DFT results

Calculations on YTeBr (Cmcm) with r2SCAN+D4 yield a mass density of 4.66 g/cm³ and an E$_{compound}$ − E$_{competing}$ phases of 24 meV atom⁻¹.
With DFT-PBE, we obtain for AuPtZn$_{2}$ (Cmmm, #65) a mass density of 14.16 g/cm³, an E$_{compound}$ − E$_{competing}$ phases of 23 meV atom⁻¹, an E$_{coh}$ of 3.07 eV/atom and a density of states at the Fermi energy of 0.28 per eV per atom.
With r2SCAN+rVV10, we obtain for BiCuSeTe (P6$_{3}$mc, #186) a mass density of 7.57 g/cm³, an E$_{compound}$ − E$_{competing}$ phases of 60 meV atom⁻¹ and an E$_{coh}$ of 3.18 eV/atom.
With DFT (r2SCAN), we obtain for LaBe3N3 (Pm-3n) a mass density of 5.47 g/cm³, an E$_{compound}$ − E$_{competing}$ phases of 121 meV atom⁻¹ and an E$_{coh}$ of 5.43 eV/atom.